First-principles data

| formula | symmetry | system | theory | remark | formation energy [eV per atom] |
|---|---|---|---|---|---|
| CoAl2 | P-3m1 | - | MACE-MPA-0 (machine-learned potential) | - | -0.22 |
| ordered Ga1.5Al0.5O3 | R3 | - | vdW-DF-cx | doubtful: it includes the strain energy of another functional's geometry | -2.27 |
| BaCu2As2 | I4/mmm | - | DFT (r2SCAN) | - | -0.62 |
| GaAlS3 | R-3 | - | PET-MAD-S 1.6 (machine-learned potential) | - | -0.94 |
| Hf3S5Se | Cm | ultrathin sheet, 1 layer | SevenNet-0+D3(BJ) (machine-learned potential) | - | -1.54 |
| TaNbW2S8 | Pmm2 | - | r2SCAN+D3(BJ) | - | -1.11 |
| RbAlGeO4 | P6_3 | - | PBE+D3 | doubtful: it includes the strain energy of another functional's geometry | -2.32 |
| Sn2GeSiO8 | C2 | - | r2SCAN+D3(BJ)-ATM | doubtful: it includes the strain energy of another functional's geometry | -1.92 |